Formula, Case, Theory, Remark, Result
amorphous-phase InGaZnO4, "In atom (neighbours O at 2.07, 2.08, 2.15, 2.17 and 2.18 Å; nearest metal In at 3.19 Å; 4.97 Å from the defect) at an O vacancy (charge +1; the missing O was bonded to 2 In, 1 Ga and 1 Zn; nearest metals In at 2.1 Å, In at 2.2 Å, Ga at 2.4 Å, Zn at 2.5 Å and In at 3.2 Å)", DFT (r2SCAN), not checked against measurements; a learned potential made the glass; this method's Ga and In couplings were 30 to 70% too small in two measured radicals; the isotropic part lacks core polarization; this form is never the stable one in HSE06, isotropic hyperfine constant A_iso of ¹¹⁵In 52.0 MHz; smallest-magnitude principal value of the ¹¹⁵In hyperfine tensor 50.2 MHz; second-strongest principal hyperfine coupling to the indium-115 nucleus 51.1 MHz; principal ¹¹⁵In hyperfine coupling constant of greatest magnitude 54.8 MHz
an isolated pair of neutral S and Hg atoms, "lowest electronic state found, relative to the separate atoms", scalar-relativistic ωB97M-V, not checked against measurements, energy relative to the separated atoms at R = 0.3 Å 7520.7 eV; energy relative to the separated atoms at R = 0.35 Å 5068.1 eV; energy relative to the separated atoms at R = 0.4 Å 3526.1 eV; energy relative to the separated atoms at R = 0.45 Å 2504.4 eV; energy relative to the separated atoms at R = 0.5 Å 1818.5 eV; energy relative to the separated atoms at R = 0.6 Å 1024.6 eV
α-cristobalite SiO2 (101) with silanol number αOH = 4.9 nm⁻² (single silanols), "surface O atom (bonded to Si, and to Hf of the adsorbate; 0.3 Å below the adsorbate-free surface's top heavy atom) beside the adsorbed product of the step O-Hf(C5H5)(NMe2)2* + MeOH → O-Hf(C5H5)(NMe2)(OMe)* + HNMe2 (earlier: HfCp(NMe2)3 binds at O-H and loses NMe2 as HNMe2), adsorbed at a surface density of 0.61 × 10¹⁴ per cm²", r2SCAN ΔSCF on r2SCAN+rVV10 geometries, "its lab check passed, but had no case like this; the product may have lower forms", O 1s XPS binding energy referred to the vacuum level of the surface before adsorption and calibrated to a single measured peak 536.55 eV; O 1s relative binding energy (substrate line set to zero) -1.42 eV; ΔBE_initial(O 1s) vs. substrate peak -0.74 eV; screening component of the substrate-referenced oxygen 1s binding-energy shift -0.68 eV
clean (110) surface of GaAs, "O atom (bonded to C, and to Ga of the surface; accepting an H bond from O) of intact adsorbed acetylacetone (enol), adsorbed at a surface density of 0.74 × 10¹⁴ per cm²", r2SCAN ΔSCF on r2SCAN+rVV10 geometries, not checked against measurements, initial-state part of the O 1s shift (relative to O bonded to C in gaseous Hacac) 2.21 eV